Simulation summary

Compound, System, Method, Remark, "Trap energy ET − EV for the +3/+1 transition, with respect to the InAs valence band [eV]"
an As vacancy near the interface of Al2O3 on In-terminated InAs(001), "2.0 Å into the InAs from interface 1, the upper cation-terminated (001) face of InAs against Al2O3, at a site bonded to 4 In", TASK, one site in one model; a nearby site is lower; a lower state of another sort isn't counted; includes a wider rearrangement of the stack; the defect moves or rebonds away from this site; not converged with the cell's size; the same calculation in HSE06 missed its lab check, 0.09